DFT results

Calculations on KTaO3 (Pm-3m) with HSE06 (on a learned potential's structures, which DFT didn't relax again where its forces were small, with any size correction from that potential's own relaxations, and in HSE06's lattice) (remark: here with no correction for the supercell's size) yield an activation energy for oxygen migration in all three dimensions by the vacancy mechanism, calculated with HSE06 of 0.85 eV.

Calculations on LN-type ZnTiO₃ (ion: O, by: vacancy, directions: 3) with HSE06 (on a learned potential's structures, which DFT didn't relax again where its forces were small, with any size correction from that potential's own relaxations, and in HSE06's lattice) yield an activation energy for oxygen migration in all three dimensions by the vacancy mechanism, calculated with HSE06 of 0.95 eV.

Calculations on dolomite-type CaSn(BO₃)₂ (ion: O, by: vacancy, directions: 3) with HSE06 (on a learned potential's structures, which DFT didn't relax again where its forces were small, with any size correction from that potential's own relaxations, and in HSE06's lattice) (remark: here with no correction for the supercell's size) yield an activation energy for oxygen migration in all three dimensions by the vacancy mechanism, calculated with HSE06 of 1.74 eV.

Calculations on double perovskite Ba₂MnMoO₆ (Fm3̄m, No. 225) with HSE06 (on a learned potential's structures, which DFT didn't relax again where its forces were small, with any size correction from that potential's own relaxations, and in HSE06's lattice) (remark: here with no correction for the supercell's size) yield an activation energy for oxygen migration in all three dimensions by the vacancy mechanism, calculated with HSE06 of 1.16 eV.

With a search for hops corrected in HSE06 (with a learned potential, which alone relaxed some or all structures), we obtain for NiGe(BO₃)₂ (R3̄, No. 148) (ion: O, by: vacancy, directions: 3) an activation energy for oxygen migration in all three dimensions by the vacancy mechanism, calculated with HSE06 of 1.54 eV.

With a search for hops corrected in HSE06 (with a learned potential, which alone relaxed some or all structures), we obtain for orthorhombic GdAlO₃ (ion: O, by: vacancy, directions: 3) (remark: here with no correction for the supercell's size) an activation energy for oxygen migration in all three dimensions by the vacancy mechanism, calculated with HSE06 of 0.59 eV.

With HSE06 (on a learned potential's structures, which DFT didn't relax again where its forces were small, with any size correction from that potential's own relaxations, and in HSE06's lattice), we obtain for HgMnTeO6 (P312) (remark: here with no correction for the supercell's size) an activation energy for oxygen migration in all three dimensions by the vacancy mechanism, calculated with HSE06 of 2.93 eV.